DFT results

PBE+D3(BJ) predicts that a 2D slab of 1T-SnSe₂ (P3̄m1, trigonal) (2-layer slab) has a cleavage energy of 0.4 J/m2.

rev-vdW-DF2 gives a sheet of BN (Fmm2) (2 layers) a cleavage energy of 0.4 J/m2.

PBE+D3(BJ) predicts that a 2D slab of PdTaNbSe₆ (Cm, monoclinic) (2-layer slab) has a cleavage energy of 0.6 J/m2.

PBE+D3(BJ) predicts that a 2D slab of GeS₂ (P4₂/nmc, tetragonal) (thickness 1 layer) has a cleavage energy of 0.3 J/m2.

PET-MAD-S 1.6+D3(BJ) (machine-learned potential) gives a 2D slab of alpha-TiNBr (Pmmn, orthorhombic) (2-layer slab) a cleavage energy of 0.3 J/m2.

SevenNet-l3i5+D3(BJ) (machine-learned potential) predicts that a 2D slab of Hf₂TiS₆ (C2/m, monoclinic) (thickness 1 layer) has a cleavage energy of 0.4 J/m2.

PBE+D3(BJ) gives a sheet of 4Hb-TaSe2 (P63/mmc) (1 layer) a cleavage energy of 0.7 J/m2.

LDA predicts that a sheet of BAs (P63/mmc) (3 layers) (remark: doubtful: differences from other cells or methods may come from unequal k-meshes, smearings or other settings) has a cleavage energy of 0.1 J/m2.